DFT results

| formula | space group | system | functional | remark | result | measured |
|---|---|---|---|---|---|---|
| Al3 As2 Ga3 N4 | Pmm2 | +1% [010] uniaxial strain | DFT-r2SCAN | - | lattice constant a 3.408 Å; lattice constant b 3.498 Å; lattice constant c 14.29 Å; density 4.836 g/cm³; mean distance to the nearest neighbour 2.033 Å; shortest distance from As to its first shell of neighbours 2.343 Å | - |
| antifluorite K$_{2}$ReCl$_{6}$ | - | - | DFT-r2SCAN | doubtful | mean electron mass 1.57 m_e | - |
| Li2GaAlGe2 | Ima2 | - | DFT-PBE | - | energy of formation -0.3 eV/atom | - |
| wurtzite GaN | P63mc | +0.5% uniaxial strain along [11-20] | DFT-PBE | - | lattice constant a 3.219 Å; lattice constant c 5.240 Å; density 5.893 g/cm³; mean distance to the nearest neighbour 1.968 Å; shortest distance from Ga to its first shell of neighbours 1.968 Å; longest distance from Ga to its first shell of neighbours 1.976 Å | GaN (wurtzite, P63mc): a = 3.189, c = 5.186 Å (single crystal, 5e+19 carriers per cm³, 298 K, high-pressure grown platelets); unstrained GaN (wurtzite, P63mc): density = 6.1 g/cm³ (300 K) |
| Al1 As2 Ga2 Sb1 | P3m1 | -2% [11-20] uniaxial strain | DFT-PBEsol | - | calculated band gap 0.0 eV | - |
| Ca2ZrTiO6 | P4mm | - | DFT-PBEsol | - | lowest optical phonon at the zone centre (negative if imaginary) 39.43 cm⁻¹ | - |
| hcp Cu | - | - | DFT-r2SCAN | - | density of states within about 0.2 eV of the Fermi level 0.307 states/eV per atom | - |
| Cd1 Pb1 S1 Se1 | R3m | +1% [0001] uniaxial strain | DFT-PBE | - | calculated smallest direct gap 0.924 eV | - |
| Al4 As1 P3 | Amm2 | -1.2% [010] uniaxial strain | DFT-r2SCAN | - | hole mass (harmonic mean over directions) 0.354 m_e; energy relative to the unstrained cell 1.274 meV/atom; uniaxial stress, positive in tension -1.618 GPa | - |
| Al2 La1 Lu1 O6 | I-42m | +3% (001) biaxial strain | DFT-PBE | - | calculated smallest direct gap 4.132 eV | - |
| Ba1 Hf1 O2 S1 | P4/mmm | - | CHGNet 0.3.0 (machine-learned potential) | - | elastic constant C44 26.21 GPa; Poisson's ratio (Hill average) 0.306; longitudinal speed of sound in a polycrystal 4.929 km/s; transverse speed of sound in a polycrystal 2.604 km/s; elastic Debye temperature 328.4 K | - |
| Ge1 S2 Sc2 Te2 | I-4m2 | - | PET-OMAD-S (machine-learned potential) | - | volume 24 Å³/atom | - |
| Al10 Co1 W1 | R-3 | - | PET-OMat-S (machine-learned potential) | - | shear modulus (Hill average) 60.41 GPa; Young's modulus (Hill average) 154.3 GPa; elastic constant C11 186.8 GPa; elastic constant C12 64.80 GPa; elastic constant C13 77.38 GPa; elastic constant C33 232.9 GPa | - |
| Al1 Ga1 In2 S6 | P-6m2 | - | HSE06@PBE | - | calculated smallest direct gap 1.316 eV | - |
| As1 Mo1 | P6$_{3}$/mmc | - | AM05 | - | density of states within about 0.4 eV of the Fermi level 0.518 states/eV per atom | - |
| B6 Ce1 | Pm-3m | - | DFT-PBEsol | - | density 4.974 g/cm³; mean distance to the nearest neighbour 1.820 Å; lattice constant a 4.090 Å; mean distance from the Ce site to its 24 nearest neighbours 3.004 Å | density = 4.69 g/cm³ (cubic, 298 K), a = 4.137 Å (D2_1) |